First-principles data

| Formula | Case | Method | Remark | Reverse activation energy from the adsorbed products [eV] | Effective energy barrier including the desorption step (largest climb from any state to any later state) [eV] |
|---|---|---|---|---|---|
| α-cristobalite SiO2(101) surface with a single-silanol density of 4.9 nm⁻² | reaction O-Ta(NMe2)4* + H → O-Ta(NMe2)3* + HNMe2 (ligand's removal by a hydrogen atom; following O-H* + Ta(NMe2)5 → O-Ta(NMe2)4* + HNMe2; the grafted Ta is bonded to one O of the surface), lateral cell area of 1.63 nm² | r2SCAN+rVV10 | not checked against measurements; other bonds change too | 1.29 | 0.87 |